DFT results

Compound, Symmetry, System, Functional, Result
nickel (Ni), -, "(110) slab, thickness of about 9 Å, with substitution of the outermost Ni by Pd", GGA-PBE, work function 4.76 eV
K3Mo2O7I, P63/mmc, "vanadium dopant on a molybdenum site, 1 out of 4", revPBE, total spin moment per cell 1 μB; highest spin magnetic moment among all atomic sites 0.358 μB
HfZrSeS5, Pm, "sheet, 2 layers", PBE+D3(BJ), mean nearest-neighbor separation 2.387 Å; thickness between the outermost atoms 15.20 Å; average interlayer spacing 9.065 Å
Zr2RuFeSe2, R3m, -, PET-OMat-S (machine-learned potential), bulk modulus K 115 GPa
wurtzite CuCl, P63mc, "(11-20) surface, 5.7 Å film", LDA, electron affinity χ 3.75 eV
orthorhombic PtSi, Pnma, "neutral B interstitial, 32-atom cell", GGA-PBEsol, maximum host-atom displacement Δr_max 0.329 Å
HfZr2TiSi4, Pm, "Ta substituting for Zr (site 1 of 2), 12.5% Ta", r²SCAN, mean density of states in a window of roughly ±0.4 eV centred on E_F 0.313 states/eV per atom
K3P, P63/mmc, "(0001) surface, 4.9 Å film", LDA, IP 2.27 eV